Computed values

Mg3Rh4Pd2Ga2Sb (I4/mmm) / DFT-PBEsol / magnetization M: 0.0 Bohr magnetons per atom
Au2AlO2(01-18) (R-3m) / DFT-r2SCAN / vacuum work function: 5.8 eV
SrInNb2O6 (Fm-3m) / DFT-r2SCAN / cell volume per atom: 13 Å³ per atom
CsTi2W5Bi (P4/nmm) / r2SCAN+rVV10 / formation energy: -0.1 eV/atom